{"formula": "La3B2N4", "sg": "Immm", "xc": "DFT (PBE)", "shear modulus μ [GPa]": 74, "Young's modulus (Y) [GPa]": 187}
{"formula": "CuFeO(OH)₂F", "sg": "Cc", "case": "element: Fe", "xc": "r²SCAN+U+V", "average U value from linear response theory with r²SCAN [eV]": 5.08, "r2SCAN linear-response inter-site V averaged over the ligands [eV]": 0.79}
{"formula": "Mn₆Ge₁₁O₂₈", "sg": "P1̄", "xc": "r²SCAN+U", "remark": "the magnetic order is undecided", "magnetization M [Bohr magnetons per atom]": 0.2}
{"formula": "Cu₂MnVCl₆", "sg": "R3̄", "xc": "DFT (PBE)", "density [g cm⁻³]": 3.60, "E_coh [eV atom⁻¹]": 3.31}